DFT results

* α-cristobalite SiO2(101) with 4.9 single silanols per nm², band of the Si-O stretch of OH bonded to Si (mixed with the motion of the slab's own bonds; the higher in wavenumber of 2 such; 2 modes per cell) at the reacting site after the step O-SiMe3* + HfCl4 → O-HfCl3* + SiMe3Cl (earlier: SiMe3(NMe2) binds at O-H and loses NMe2 as HNMe2), 1.6 nm² cell: rev-vdW-DF2 (remark: not checked against measurements; the product may have lower forms) infrared band strength per cell for out-of-plane polarisation 2.7 km/mol